gaseous SiHFCl2, name: dichlorofluorosilane; PBE0-D3(BJ)//ωB97X-D3(BJ); vertical ionization energy: 11.91 eV; IP_ad: 11.37 eV
diamond cubic Si in Fd-3m, Pt on Si's site next to interstitial Na, net spin 1 μB at charge 0 and 0 μB at charge -1; HISS (remark: the spin is unsure; such barriers missed their lab check, and real ones can be far lower); height of the crossing point above the initial-state minimum in the configuration coordinate diagram, electron capture at q = 0: 0.09 eV; electron capture barrier from Marcus theory (initial charge state 0): 0.06 eV; Marcus-theory energy barrier to hole capture, initial charge -1: 1.39 eV
Sn substituting for Cu at the (101)[010] symmetric tilt grain boundary in θ-CuAl2, one solute atom per 0.92 nm²; PBEsol (remark: not checked against measurements; a lower structure of the clean boundary exists); minimum segregation energy over all sites, relative to a substitutional site in bulk CuAl2 (negative if bound): -0.27 eV
low-density a-InGaZnO4 model with ρ = 5.24 g·cm⁻³, O atom (bonded to 1 Ga and 3 Zn; to 1 Ga and 2 Zn without the defect; 3.20 Å from the defect) at an O vacancy holding two H (charge 0; as two H on metals; the missing O was bonded to 2 Ga and 2 Zn; nearest metals Ga at 1.8 Å, Zn at 2.1 Å, Ga at 2.7 Å, Zn at 2.7 Å and Zn at 3.6 Å); LAK on r2SCAN geometries (remark: such values missed their lab check; a learned potential made the glass; includes a lasting rearrangement of the glass); ¹⁷O QCC (C_Q): -2.53 MHz